Calculated properties

corundum-type In2O3(0001) surface in R-3c (t_film = 4.9 Å) was studied in LDA, where its VBM depth below vacuum equals 6.01 eV. Experiment gives In2O3 (Ia-3) an ionisation energy of 8.15 eV. Within RPBE, wurtzite AlAs(11-20) surface (t_film = 4.0 Å) is found to have a VBM depth below vacuum of 5.46 eV. In the lab, AlAs (F-43m) shows an ionisation energy of 6 eV. Within PBEsol, Ir1 Sb1 Te1(100) surface in Pca21 (t_film = 12.8 Å) is found to have a VBM depth below vacuum of 4.83 eV. The (010) facet of demicheleite-(I) (BiSI) (t_film = 4.2 Å) was studied in r2SCAN, where its VBM depth below vacuum equals 6.66 eV. Measurements on BiSI (Pnma) find an ionisation energy of 6.1 eV (approximate, BiOI contamination on sample surface). Within PBEsol, ordered In0.5Ga0.5Sb(11-20) surface in P3m1 (t_film = 4.4 Å) is found to have a VBM depth below vacuum of 5.09 eV. Within WC, tetragonal HfO2(100) surface (t_film = 7.2 Å) is found to have a VBM depth below vacuum of 5.84 eV. Within LDA, a (11-20) film of GaSb (about 8 Å thick, with As for the outermost Sb) is found to have a VBM depth below vacuum of 5.24 eV. Within revPBE+D3, the (10-10) surface of wurtzite GaP in P63mc (6.7 Å film) is found to have a VBM depth below vacuum of 5.23 eV. As measured, GaP (F-43m) has an ionisation energy of 5.86 eV.